Crystal & Case & Method & Remark & Result \\
\hline
adsorbate-free Pt (111) facet & surface Pt atom (bonded to 9 Pt, and to Cl of the adsorbate; level with the adsorbate-free surface's top heavy atom; one of 3 alike) beside reacted SiMe3Cl (split into C3H9Si (on Pt) and Cl (on Pt)), 0.94 nm⁻² coverage & r2SCAN ΔSCF on r2SCAN+rVV10 geometries & its lab check passed, but had no case like this; other products may be lower & BE(Pt 4f7/2) relative to the Fermi edge with single-line experimental calibration 70.97 eV; Pt 4f7/2 binding energy shift relative to the substrate peak -0.09 eV; Pt 4f7/2 BE shift from the substrate line (initial-state part only) -0.22 eV; Pt 4f7/2 core-level shift from the substrate line (final-state part only) 0.13 eV \\
O-precovered Ru(0001) (0.25 ML, hcp sites, 2×2) & Pt atom (bonded to 5 C, and to O of the surface) of intact adsorbed Pt(MeCp)Me3, 0.99 nm⁻² coverage & PBEsol ΔSCF on r2SCAN+rVV10 geometries & its lab check passed, but had no case like this; partly dissociated, with a bond stretched by over 18%; its calibration, in a metal, may not carry over; less sure for a transition metal in a compound & BE(Pt 4f7/2) relative to the Fermi edge with single-line experimental calibration 72.77 eV \\